Calculated properties

| Crystal | Space group | Method | Result |
|---|---|---|---|
| Ba3AlSn2 | No. 62 | DFT (r2SCAN) | per-atom electron population of the occupied Sn(5p) states 3.9; band center ε_5p − E_F of occupied Sn states -1.40 eV |
| FrTl2IF2 | No. 11 | r²SCAN+rVV10 | per-atom electron population of the occupied F(2p) states 5.7; centre of gravity of the occupied F 2p states with respect to the top of the valence band -2.80 eV |